DFT results

DFT-r2SCAN run on K₃Sr₂RhO₆ in C2/m finished: E_f = -1.8 eV/atom
DFT-r2SCAN run on Ca2Pd3As2 in C2/m finished: E_f = -0.9 eV/atom